First-principles data

crystal, symmetry, theory, mean atomic volume [Å^3/atom]
Cd4TeSeS2, I-4, r2SCAN+rVV10, 28
Cd3BeTe4, P-43m, DFT (r2SCAN), 32
HgFe2O4, Fd-3m, r2SCAN+U, 12
CuInTeS, Cc, DFT (r2SCAN), 25